We ran HSE06 hybrid DFT on the (11$\bar{2}$0) facet of Hg$_2$SeTe in P3m1, No. 156 (film 4.5 angstroms in thickness) and found that its calculated band gap is 2.23 eV.
When the (010) facet of Ge$_5$STe$_4$ in Cm, No. 8 (film 6.1 angstroms in thickness) is calculated with DFT (PBE) (remark: doubtful), the calculated direct gap E$_g$,dir is 0.504 eV.